First-principles data

compound  space group  case  method  remark  result
P–Ag pair (neutral atoms, isolated)  -  lowest-energy electronic solution found, classical scattering integral over the repulsive part of the pair potential, energy as E_CM  scalar-relativistic r²SCAN  not checked against measurements  diffusion cross section at 100 eV 3.70 Å²; diffusion cross section at 300 eV 2.33 Å²; diffusion cross section at 1000 eV 1.21 Å²; diffusion cross section at 3000 eV 0.583 Å²
gas-phase reaction AlH2(CH3O) → AlH3 + HCHO  -  -  RPBE//PBE0-D3(BJ)  the same calculation in ωB97M-V missed its lab check on main-group barriers; the saddle lies below the separated products  ΔH‡ at 298 K for one step 165.8 kJ mol⁻¹
3-atom Pd cluster on the hydroxylated α-Al2O3(0001) surface (bridging OH density 15.3 nm⁻²)  -  lowest-lying isomer found, unreacted with the support  DFT-PBEsol  the same calculation in r2SCAN+rVV10 missed its lab check  binding energy per atom relative to isolated adatoms (positive = bound) 0.70 eV; dissociation energy for loss of one atom as an isolated adatom 1.81 eV; E_f/atom, referenced to the bulk metal 2.42 eV; E_b = (E_slab + n E_atom − E_cluster/slab)/n 2.03 eV
amorphous In-Ga oxide (In:Ga = 3:1)  -  In atom (bonded to 5 O at 2.04 to 2.25 Å) (the higher in coupling of 2 such), defect-free, quenched sample 1  DFT-r2SCAN  such values missed their lab check, which had only other elements; a learned potential made the glass  C_Q(¹¹⁵In) 241 MHz; electric field gradient asymmetry parameter 0.27
AlAs  -  vacancy on the aluminum sublattice (V_{Al}), charge -3, atom: Al with 4 As at 2.40 to 2.49 Å, 3.9 Å from the defect  r²SCAN ΔSCF  such values missed their lab check, which had only other elements  Al 2p core-level shift relative to the perfect crystal -1.07 eV; initial-state term of ΔE_B(Al 2p) (defective minus perfect crystal) -1.05 eV; final-state contribution to the Al 2p core-level shift relative to the perfect crystal -0.02 eV
monoclinic HfO2  P21/c  F on O's site next to interstitial N, charge +1, spin 1/2, on the O site with 3 Hf at a mean 2.08 Å, about C1 symmetry, nucleus: O with 3 Hf at 2.04 to 2.14 Å, 2.5 Å from the atom with the most spin  PBEsol on HSE06 geometries  this charge is never the stable one; the sign means little, as η is near 1  oxygen-17 quadrupole coupling constant (QCC) 0.49 MHz
bare (0001) face of ruthenium  -  tricarbonyl(trimethylenemethane)ruthenium adsorbed on a full inhibitor layer of butanal (bound by butanal → C4H7O* + ½ H2; 3.8 per nm²), less one molecule per cell,, in-plane cell area 1.57 nm²  r²SCAN+rVV10  -  shortest adsorbate–surface O–Ru distance (O of the adsorbate, Ru of the surface) 2.44 Å; precursor Ru height relative to the top of the undisturbed layer (highest heavy atom) 0.9 Å; Q_Bader(adsorbate) -0.04 e
gaseous RuBr(CO)3⁻  -  anion of: bromotricarbonylruthenium  ωB97M-V//ωB97X-D3(BJ)  -  ground-state multiplicity 1
rutile TiO2 with 1 Sn for Ti in 8 formula units  -  (110) film clamped to the lattice of RuO2, space group C2/m, the ideal rutile cell's axes a ≤ b  r²SCAN+rVV10  this method missed its lab check; functionals disagree on whether it's polar; r2SCAN+rVV10 missed a lab check of how strain shifts anatase's soft mode; undoped rutile TiO2 comes out much too soft  soft-mode frequency (E ∥ a) 23 cm^-1; soft phonon frequency for polarization along b 23 cm^-1; ω_soft (E ∥ c) 23 cm^-1; soft-mode fraction of the ionic dielectric constant along a 0.57; relative weight of the soft mode in the phonon part of the permittivity (E ∥ b) 0.57; soft-mode fraction of the ionic dielectric tensor component ε_ion,cc 0.62
a-InGaZnO4 with interstitial O  -  at a site where it rests at charge 0 as a peroxide ion, with O bonded to Ga at 1.95 Å, In at 2.29 Å, and O bonded to Ga at 1.90 Å, Zn at 1.97 Å, Fermi level at the conduction band minimum, against ½O2  HISS  a learned potential made the glass; not checked against measurements, and a related check on crystals missed; one site in one model  formation energy at charge 0 0.86 eV; formation energy at charge -2 -1.84 eV
a regular Si-Si bond near the interface of Si4O5N2 on Si(001)  -  0.1 Å into the amorphous Si4O5N2 from interface 2, total charge +1, reaction: Si-H-Si → Si-Si + H on a nearby anion  DFT-HSE06  one path at one site in one model; an end point may not be fully relaxed; the path dips below its start; the products have a lower arrangement; not checked against measurements  reaction energy, ΔE 0.02 eV
gas-phase dissociative ionization e⁻ + SiMe(NEt2) → SiMe⁺ + NEt2 + 2 e⁻  -  -  CCSD(T)//ωB97X-D3(BJ)  not checked against measurements  thermochemical onset at 0 K 11.06 eV
the gas-phase dissociative ionization e⁻ + SOCl2 → SOCl⁺ + Cl + 2 e⁻  -  -  CCSD(T)//ωB97X-D3(BJ)  not checked against measurements  thermochemical onset at 0 K 11.59 eV
ZnO  -  hydrogen–copper complex (H_{i}–Cu_{Zn}), charge +1, spin 1/2, about Cs symmetry, nucleus: O with 4 Zn at 1.97 to 1.98 Å, 5.14 Å from the atom with the most spin  DFT-HSE06  -  isotropic ¹⁷O hyperfine constant A_iso -1.51 MHz; ¹⁷O dipolar hyperfine coupling T (A∥ = a_iso + 2T) -0.80 MHz; oxygen-17 quadrupole coupling constant (QCC) -0.53 MHz; asymmetry parameter η 0.16; spin density integrated over the atom's Voronoi cell 0.004 electrons; p-projected spin magnetization within the atom's PAW sphere 0.004 electrons
a-In–Ga–Zn–O with cation ratio In:Ga:Zn = 5:1:6  -  O atom (bonded to 2 In and 2 Zn; to 1 In and 3 Zn without the defect; 2.29 Å from the defect) at an O vacancy holding one H (charge -1; as H on metal; the missing O was bonded to 1 In and 3 Zn; nearest metals Zn at 1.6 Å, Zn at 1.8 Å, In at 2.0 Å, Zn at 2.2 Å and Zn at 3.1 Å)  DFT-r2SCAN  such values missed their lab check; a learned potential made the glass; it may ionize in a larger cell; metals trap two of the electrons, and in HSE06 such forms are almost never as stable as charge +1  ¹⁷O QCC (C_Q) 3.04 MHz; electric field gradient asymmetry parameter 0.79
adsorbed CH3CH(CH3)CH3 on Al/Co-terminated CoAl(110)  -  -  rev-vdW-DF2  this method missed its lab check  adsorption energy ΔE_ads (exothermic negative) -0.47 eV; energy of formation from CH4(g) and H2(g) 1.42 eV
Gd_Hf at the 180° domain wall on (110) in polar orthorhombic Hf0.5Zr0.5O2 (space group Pca2_1)  -  with the tetragonal pattern reversed and the polar layers in register, cations ordered in planes that alternate along c, charge -1, defect at (0.5, 0.5, 0) of the non-polar parent's cell, one defect per 74 Å² of wall, wall moving with oxygen crossing the cation plane  r²SCAN+rVV10  not checked against measurements; depends on the cell's width; uncorrected for its images' field, which can attract the wall  activation energy for the domain wall to step through the defect (easier direction) 0.168 eV; energy barrier for the DW to step through the point defect, hard direction of motion 0.417 eV; overall activation energy for the domain wall to cross the defect, easier direction 0.418 eV; largest overall uphill energy for the domain wall to get past the defect, harder of the two directions 0.456 eV
TS geometry for migration of atomic hydrogen into the Al3Ta(110) surface terminated by Al  -  H at 1.4 at./nm², between its strongest binding sites on the surface and within 2.15 Å below it  rev-vdW-DF2  -  smaller of the two hydrogen normal-mode frequencies transverse to the reaction path with the host immobilized 1297 cm^-1; upper transverse-mode frequency of hydrogen in the rigid-lattice approximation 1816 cm^-1
clean NiSi(010) (Pnma setting, b the shortest axis)  -  Si atom (in H7NSi3; bonded to 3 H and N) of reacted trisilylamine (split into H7NSi3 (on Ni and Si), H (on Si) and H (on Ni)), at a coverage of 0.89/nm²  r²SCAN+rVV10  the thin slab distorts; the surface is metastable, as it has a lower form; other products may be lower  bonded Si–H distance 1.48 Å; bonded Si–N distance 1.81 Å; vertical position with respect to the top non-H surface atom prior to adsorption 2.9 Å
HfF4 (100) surface  -  reaction Hf(acnac)* + 3 F* → Hf vacancy + HfF3(acnac)(g) (acnac = 4-iminopent-2-en-2-olate) at a top Hf atom (originally bonded to 6 F), 1.52 nm² slab cell  ωB97M-V//r²SCAN+rVV10  not checked against measurements  ΔE_des of the etch product 4.63 eV
thermally activated rhodium ALD on (111)-oriented Rh with (η5-C5H4Et)Rh(1,5-cod), O2 and CH3OH dosed in that order  -  doses: 10 Pa for 2 s then 100 Pa for 10 s then 100 Pa for 10 s, with 5 s purges, cod: 1,5-cyclooctadiene  a mean-field microkinetic model on rev-vdW-DF2 (worse than guessing on published processes)  this model missed its lab check; the model has no sink for the precursor's carbon, so any that stays limits growth; no growth of Rh, with solid C favoured; that may be false, as this functional puts deposition too far uphill  net number of Rh atoms deposited per unit area per cycle at 100 °C 0.00 atoms/nm²
densified SiO2 glass  -  reaction Si-O + HF → Si-F + H-O of one molecule with one Si-O bond, at the TS for cleavage of one typical Si–O bond (length 1.62 Å, Si–O–Si angle 139°, Si center bound to 4 O, departing O to 2 Si)  r²SCAN+rVV10  the glass is a bond-switching model; the attacked bond doesn't fully break  Si···O separation of the attacked centre and the leaving atom 1.79 Å; distance from the molecule-derived F to the attacked Si site 2.01 Å; d(F_molecule–H_transferred) 1.31 Å; internuclear distance r from the migrating H to the leaving-group O 1.07 Å
single Rh atom on freestanding 1T-PtS2 monolayer with two S vacancies at nearest sites on opposite faces  -  -  RPBE on r²SCAN+rVV10 geometries  the same calculation in r2SCAN+rVV10 missed its lab check; the empty opening is metastable  maximum binding energy over all sites, relative to the free atom (positive = bound) 3.77 eV; E_TS (through-sheet penetration, free atom = 0) -1.98 eV; energy of the most strongly bound site measured from the adatom state on the pristine sheet -1.29 eV; transition-state energy for passing through the sheet, relative to an adatom on the pristine sheet 0.50 eV
gas-phase electron-impact dissociative ionization e + ZrH2 → ZrH⁺ + H + 2e  -  -  r²SCAN-D4//ωB97X-D3(BJ)  not checked against measurements  thermochemical onset at 0 K 9.67 eV